Calculations on HfPbO4 [I4_1/a] with GGA-PBEsol yield a static dielectric constant of 145.

With MS1, we obtain for InGa2BAs3P [Cm] a volume of 21 Å³/atom.